Calculated properties

HfTiSi2 (hafnium titanium silicide) (Cmmm) | GGA-PBE (remark: doubtful) | mean Fermi velocity 3.909 10⁵ m/s
PbCdH4 (lead cadmium hydride) (P4/mmm), external pressure of 4 GPa | WC | density of states within about 0.2 eV of the Fermi level 0.112 states/eV per atom
Sr2ZrRuO6 (strontium zirconium ruthenium oxide) (I4/m), (001) in-plane biaxial strain of +4.5% | r²SCAN | volume 13.9 Å³/atom
SrCa3Hg2Sn2 (P-4m2), -1.5% uniaxial strain along [001] | PET-MAD-S 1.6 (machine-learned potential) | volume 28.7 Å³/atom
RuCo2NiSi8 (C2/m), at 3 GPa | GGA-PBE | longest distance from Ni to its first shell of neighbours 2.369 Å | change in volume -1.687 %
WNb3 intermetallic (P4/mmm) | PW91 | density of states within about 0.2 eV of the Fermi level 1.150 states/eV per atom
Ni6As2P (P-6), (0001) in-plane biaxial strain of +1.5% | GGA-PBEsol | volume 11.8 Å³/atom
AsBN2 (R3m) | rev-vdW-DF2 | density 3.849 g/cm³ | mean distance to the nearest neighbour 1.713 Å | lattice constant a 2.696 Å | lattice constant c 23.39 Å | mean distance from the As site to its 3 nearest neighbours 1.869 Å
MgBe3O4 (magnesium beryllium oxide) (P3m1) | r²SCAN | bulk modulus 184 GPa
LuAlO3 (lutetium aluminum oxide) (R3c) | PET-OMAD-S+D3(BJ) (machine-learned potential) | volume 9.9 Å³/atom
Mn3Fe3Ga2 intermetallic (Amm2) | GGA-PBEsol | formation energy -0.06 eV/atom
MgCdSe2 (R3m) | HSE06@PBE | computed smallest direct gap 2.184 eV
TiGe (titanium germanide) (Fm-3m) | GGA-PBE | density of states within about 0.2 eV of the Fermi level 0.320 states/eV per atom | mean Fermi velocity 3.497 10⁵ m/s | shear modulus (Hill average) 26.98 GPa | Young's modulus (Hill average) 74.83 GPa | elastic constant C11 246.6 GPa | elastic constant C12 41.75 GPa
Bi5SbSeTe8, sheet, +1.5% uniaxial strain along a shortest lattice vector | GGA-PBEsol | transverse strain in the plane -0.388 %
HfSnSe4 (hafnium tin selenide), 2D sheet | GGA-PBE | work function 5.78 eV
Ni2Cu3 intermetallic (C2/m), (100) in-plane biaxial strain of -0.75% | GGA-PBEsol | energy relative to the unstrained cell 1.311 meV/atom | mean in-plane stress, positive in tension -2.424 GPa